Simulation summary

Task: estimate the HSE result for Be$_{2}$Ge$_{2}$P$_{3}$Bi (space group C2).
Answer: computed smallest direct gap 1.212 eV and hole mass (harmonic mean over directions) 0.208 m_e

Task: estimate the GGA-PBEsol result for Cu$_{3}$Ag (space group Cmmm) (remark: without LO-TO splitting).
Answer: highest zone-center phonon 253 cm-1